According to LAK on r2SCAN geometries, a Ga atom (bonded to 5 O; 2.91 Å from the defect) at an O vacancy holding one H (charge -1; as H on metal; the missing O was bonded to 3 Ga; nearest metals Ga at 1.3 Å, Ga at 1.6 Å, Ga at 2.6 Å, Ga at 3.5 Å and Ga at 3.5 Å) in a-Ga$_2$O$_3$ (remark: such values missed their lab check; a learned potential made the glass; metals trap two of the electrons, and in HSE06 such forms are almost never as stable as charge +1) has a ⁷¹Ga quadrupolar coupling constant C_Q of 19.9 MHz.
According to HSE06 on r2SCAN geometries, a Ga atom (bonded to 5 O; 3.54 Å from the defect) at interstitial H (charge -1; as H on metal; nearest metals Zn at 1.6 Å, In at 1.8 Å, Ga at 2.5 Å, Zn at 3.0 Å and In at 3.2 Å) in InGaZnO$_4$ quenched into the amorphous state at 270 K ps⁻¹ (remark: such values missed their lab check; a learned potential made the glass; usually not the lowest form at this charge) has a ⁷¹Ga quadrupolar coupling constant C_Q of -20.5 MHz.
At the r2SCAN with semicore states level, a Ga atom (bonded to 5 O at 1.90 to 2.00 Å) in amorphous gallium zinc oxide with an atomic Ga:Zn ratio of 5:1 (quenched, defect-free, sample ID 1) (remark: such values missed their lab check; a learned potential made the glass; the sign means little, as η is near 1) shows a ⁷¹Ga quadrupolar coupling constant C_Q of 16.8 MHz.
According to HSE06 on r2SCAN geometries, a Ga atom (bonded to 4 O; 3.76 Å from the defect) at an O vacancy (charge 0; the missing O was bonded to 2 In and 2 Zn; nearest metals Zn at 1.7 Å, In at 1.7 Å, In at 2.3 Å, Zn at 3.0 Å and Ga at 3.5 Å) in amorphous 1:1:2 indium-gallium-zinc oxide (remark: such values missed their lab check; a learned potential made the glass; the structure isn't a minimum in HSE06) has a ⁷¹Ga quadrupolar coupling constant C_Q of -12.1 MHz.
According to r²SCAN, a Ga atom (bonded to 4 O; 1.83 Å from the defect) at an O vacancy (charge +2; the missing O was bonded to 1 In and 2 Ga; nearest metals Ga at 1.7 Å, Ga at 1.8 Å, In at 2.1 Å, Ga at 3.0 Å and Ga at 3.2 Å) in amorphous indium gallium oxide with an atomic In:Ga ratio of 1:1 (remark: such values missed their lab check; a learned potential made the glass; the sign means little, as η is near 1) has a ⁷¹Ga quadrupolar coupling constant C_Q of -12.5 MHz and an asymmetry parameter of the nuclear quadrupole interaction of 0.95.
According to HSE06 on r2SCAN geometries, a Ga atom (bonded to 4 O; 3.68 Å from the defect) at an O vacancy holding one H (charge +1; as H on metal; the missing O was bonded to 3 In and 1 Ga; nearest metals In at 1.9 Å, In at 2.5 Å, In at 2.6 Å, Ga at 2.7 Å and Zn at 3.0 Å) in amorphous 1:2:1 indium-gallium-zinc oxide (remark: such values missed their lab check; a learned potential made the glass; includes a lasting rearrangement of the glass) has a ⁷¹Ga quadrupolar coupling constant C_Q of 18.3 MHz.
At the LAK on r2SCAN geometries level, a Ga atom (bonded to 5 O at 1.82 to 2.01 Å) in amorphous 1:3:2 indium-gallium-zinc oxide (quenched, defect-free, sample ID 3) (remark: such values missed their lab check; a learned potential made the glass) shows a ⁷¹Ga quadrupolar coupling constant C_Q of -16.8 MHz.
At the HSE06 on r2SCAN geometries level, a Ga atom (bonded to 4 O; 3.25 Å from the defect) at an O vacancy (charge 0; the missing O was bonded to 1 In, 1 Ga and 2 Zn; nearest metals Ga at 1.7 Å, Zn at 1.8 Å, Zn at 1.9 Å, In at 2.6 Å and Ga at 3.3 Å) in amorphous 3:1:2 indium-gallium-zinc oxide (remark: such values missed their lab check; a learned potential made the glass) shows a ⁷¹Ga quadrupolar coupling constant C_Q of -11.6 MHz.
According to LAK on r2SCAN geometries, a Ga atom (bonded to 4 O at 1.83 to 1.87 Å) in amorphous 2:1:1 indium-gallium-zinc oxide (quenched, defect-free, sample ID 5) (remark: such values missed their lab check; a learned potential made the glass) has a ⁷¹Ga quadrupolar coupling constant C_Q of 12.3 MHz.
At the r²SCAN level, a Ga atom (neighbours O at 1.84, 1.88 and 1.89 Å; H at 1.59 Å; nearest metal Ga at 2.88 Å; 1.59 Å from the defect) at an O vacancy holding one H (charge -1; as H on metal; the missing O was bonded to 2 In and 1 Ga; nearest metals Ga at 1.9 Å, In at 2.2 Å, In at 2.5 Å, In at 3.5 Å and In at 3.7 Å) in amorphous 3:1:1 indium-gallium-zinc oxide (remark: such values missed their lab check; a learned potential made the glass; it may ionize in a larger cell; metals trap two of the electrons, and in HSE06 such forms are almost never as stable as charge +1) shows a ⁷¹Ga quadrupolar coupling constant C_Q of 16.7 MHz and an asymmetry parameter of the nuclear quadrupole interaction of 0.80.
According to r²SCAN, a Ga atom (bonded to 4 O; 3.78 Å from the defect) at an O vacancy (charge +2; the missing O was bonded to 2 Ga and 1 Zn; nearest metals Zn at 2.7 Å, Ga at 2.7 Å, Ga at 3.1 Å, Zn at 3.7 Å and Ga at 3.8 Å) in amorphous Ga-Zn oxide (Ga:Zn = 1:1) (remark: such values missed their lab check; a learned potential made the glass) has a ⁷¹Ga quadrupolar coupling constant C_Q of -13.4 MHz and an asymmetry parameter of the nuclear quadrupole interaction of 0.41.
According to LAK on r2SCAN geometries, a Ga atom (neighbours O at 1.86, 1.90 and 1.99 Å; H at 1.57 Å; nearest metal Ga at 3.06 Å; 1.57 Å from the defect) at an O vacancy holding two H (charge 0; as two H on metals; the missing O was bonded to 3 Ga; nearest metals Ga at 1.6 Å, Ga at 2.2 Å, Ga at 3.1 Å, Zn at 3.2 Å and Ga at 3.3 Å) in amorphous gallium zinc oxide with an atomic Ga:Zn ratio of 2:1 (remark: such values missed their lab check; a learned potential made the glass) has a ⁷¹Ga quadrupolar coupling constant C_Q of -21.6 MHz and an asymmetry parameter of the nuclear quadrupole interaction of 0.87.